DFT results

optB86b-vdW+U gives tetragonal InGaO2 (P4mm) a density of states N(E) averaged over approximately EF ± 0.2 eV of 0.290 states/eV per atom and an average vF of 2.629 10⁵ m/s.

DFT (PBE) gives rhombohedral HgZnSSe (R3m) (remark: without LO-TO splitting) a highest optical phonon frequency at Γ of 255 cm-1.

DFT (PBEsol) predicts that orthorhombic Ti3MoAl8 (Imm2) (-3% strain applied along the [100] axis) has a longest Al bond length in the first coordination shell of 2.917 Å and an average transverse strain of 1.066 %.

DFT (PBE) gives monoclinic Hf2Ti3Mo3N8 (Pm) a V/N of 10.5 Å³/atom.